{"compound": "Ta3W4Mo", "space_group": "Pmm2", "method": "DFT (r2SCAN)", "calculated band gap [eV]": 0.0}
{"compound": "NiSi2", "space_group": "Fm-3m", "system": "+2% biaxial strain in the (001) plane, other dimensions held", "method": "hybrid DFT (HSE06)", "calculated band gap [eV]": 0.0}
{"compound": "tetragonal TaSbO5", "space_group": "P4/n", "method": "hybrid DFT (HSE06)", "calculated band gap [eV]": 4.0}
{"compound": "rhombohedral Ni3C", "space_group": "R-3c", "system": "+2% uniaxial strain along [11-20], other dimensions held", "method": "DFT (PBEsol)", "calculated band gap [eV]": 0.0}
{"compound": "tetragonal W5Mo4", "space_group": "I4/mmm", "system": "at 10 GPa", "method": "DFT (LDA)", "calculated band gap [eV]": 0.0}
{"compound": "Sc3In2Al", "space_group": "P4/mmm", "method": "HSEsol", "calculated band gap [eV]": 0.0}
{"compound": "tetragonal AsVO4", "space_group": "I4_1/amd", "method": "LMBJ", "calculated band gap [eV]": 1.8}
{"compound": "monoclinic ScAlB2N4", "space_group": "Pm", "method": "hybrid DFT (HSE06)", "calculated band gap [eV]": 3.6}
{"compound": "orthorhombic KHO", "space_group": "Cmc2_1", "method": "hybrid DFT (HSE06)", "calculated band gap [eV]": 5.6}
{"compound": "cubic Rb3SbSe4", "space_group": "I-43m", "method": "DFT (LDA)", "calculated band gap [eV]": 1.4}
{"compound": "trigonal CsHf2N3", "space_group": "P-3m1", "method": "hybrid DFT (HSE06)", "calculated band gap [eV]": 2.0}
{"compound": "orthorhombic WMnO4", "space_group": "Cmmm", "method": "PBEsol+DMFT", "calculated band gap [eV]": 0.0}
{"compound": "hexagonal NaBeAs", "space_group": "P-6m2", "method": "hybrid DFT (HSE06)", "calculated band gap [eV]": 1.0}
{"compound": "Ag2CdGeTeSe3", "space_group": "Cm", "method": "PBE0", "calculated band gap [eV]": 1.3}
{"compound": "cubic VPdSb", "space_group": "F-43m", "system": "at 2.5 GPa", "method": "hybrid DFT (HSE06)", "calculated band gap [eV]": 0.0}
{"compound": "trigonal Al2TaC3", "space_group": "P-3m1", "system": "+2% biaxial strain in the (10-10) plane", "method": "hybrid DFT (HSE06)", "calculated band gap [eV]": 0.0}
{"compound": "monoclinic La2Fe2Si2C", "space_group": "C2/m", "method": "hybrid DFT (HSE06)", "calculated band gap [eV]": 0.0}
{"compound": "Rb2Na2HgP2", "space_group": "R-3m", "method": "LDA (VWN)", "calculated band gap [eV]": 0.7}
{"compound": "ZrMo2O8", "space_group": "C2/c", "system": "-2.4% uniaxial strain along [010], other dimensions held", "method": "B1WC", "calculated band gap [eV]": 4.3}
{"compound": "orthorhombic La2Zn3InAl4", "space_group": "Amm2", "method": "DFT (LDA)", "calculated band gap [eV]": 0.0}
{"compound": "hexagonal Cd3SeC3", "space_group": "P-6m2", "method": "hybrid DFT (HSE06)", "calculated band gap [eV]": 0.0}
{"compound": "cubic Y2O3", "space_group": "Ia-3", "method": "hybrid DFT (HSE06)", "calculated band gap [eV]": 5.7, "measured": "band gap 5.6 eV (cubic)"}
{"compound": "trigonal Mg2SSe", "space_group": "P3m1", "method": "MN15", "calculated band gap [eV]": 5.1}
{"compound": "rhombohedral MgHg2Zn2Te5", "space_group": "R3m", "system": "on the lattice of CdHg2Zn2Te5", "method": "DD-r2SCANH+SOC", "calculated band gap [eV]": 0.9}